Computed values

half-Heusler MgPtSn was studied in r2SCAN, where its volume equals 20.8 Å³ per atom.

Within LDA, CdZn4Se5 (space group R3m) is found to have a volume of 22.9 Å³ per atom.

hexagonal Ti₂RhPtGa₂ (space group No. 187) was studied in HSE06, where its volume equals 14.8 Å³ per atom.

Within HSE06, rhombohedral Rb₃AuC₄N₄ (space group No. 161) is found to have a volume of 23.5 Å³ per atom.

orthorhombic Pb₂Sn₂SSe₃ (space group No. 25) (+1.5% [010] uniaxial strain) was studied in PBEsol, where its volume equals 27.0 Å³ per atom.

Within LAK, hexagonal Be₂Ti (space group No. 191) is found to have a volume of 11.6 Å³ per atom.

Within LDA, cubic HfIrAl (space group No. 216) is found to have a volume of 18.7 Å³ per atom.

orthorhombic Mo₂PtNi (space group No. 25) was studied in PBEsol, where its volume equals 13.9 Å³ per atom.